Computed values

compound & symmetry & case & theory & remark & result \\
\hline
Hf3Zn & Pm-3m & - & r2SCAN & - & density 12.63 g/cm³; mean distance to the nearest neighbour 3.034 Å; lattice constant a 4.290 Å; mean distance from the Hf site to its 12 nearest neighbours 3.034 Å \\
Sn$_2$SSe & Cm, #8 & - & PBEsol & - & volume 25 Å³/atom \\
tantalum chromium carbide (TaCrC) & P3m1, #156 & - & HSE06 & doubtful: the cells may be in different spin or electronic states, so their differences needn't come from the stated change & volume 12 Å³/atom \\
LaLi4Ag2 & I4/mmm & on the lattice of LaPd4Ag2 & LDA+SOC & - & calculated band gap 0.0 eV \\
CdIn$_2$Se$_2$Te$_2$ & C2, #5 & - & r2SCAN & - & mean electron effective mass 0.14 m_e \\
LuAlTa2O8 & Imm2 & - & HSE06 & - & lowest optical phonon at the zone centre (negative if imaginary) 54.28 cm⁻¹ \\
intermetallic NbCo$_5$ & P-62m, #189 & - & optB88-vdW & - & net magnetic moment 0.6 μB/atom \\
molybdenum disilicide & P4/mmm, #123 & - & HISS & doubtful & mean Fermi velocity 7.556 10⁵ m/s \\
intermetallic LuTiAl$_6$ & P4/mmm, #123 & - & PBEsol & - & phonon-limited resistivity at 300 K 11 μΩ cm \\
cesium potassium niobium oxide (CsKNb$_2$O$_6$) & R3m, #160 & - & r2SCAN & - & density 5.333 g/cm³; mean distance to the nearest neighbour 2.063 Å; lattice constant a 5.833 Å; lattice constant c 14.38 Å; mean distance from the Cs site to its 3 nearest neighbours 2.862 Å \\
PtPdCu6 & P4/mmm & - & PBEsol & - & density of states within about 0.2 eV of the Fermi level 0.425 states/eV per atom; shear modulus (Hill average) 59.40 GPa; Young's modulus (Hill average) 161.2 GPa; elastic constant C11 232.3 GPa; elastic constant C12 163.7 GPa; elastic constant C13 166.3 GPa \\
intermetallic MoCr$_2$Al & Fm-3m, #225 & - & PBEsol & - & lowest optical phonon at the zone centre (negative if imaginary) 207.8 cm⁻¹ \\
Cd2ZnF6 & P-3m1 & - & PET-MAD-S 1.6 (machine-learned potential) & without LO-TO splitting & highest zone-center phonon frequency 513 cm-1 \\
Ba$_2$SeTe & R-3m, #166 & - & PBEsol & - & volume 38 Å³/atom \\
Hf3SnO8 & I-42m & - & optB88-vdW & - & calculated band gap 3.8 eV \\
cesium silver telluride (CsAgTe) & P6$_3$/mmc, #194 & - & SevenNet-l3i5 (machine-learned potential) & - & bulk modulus 19 GPa \\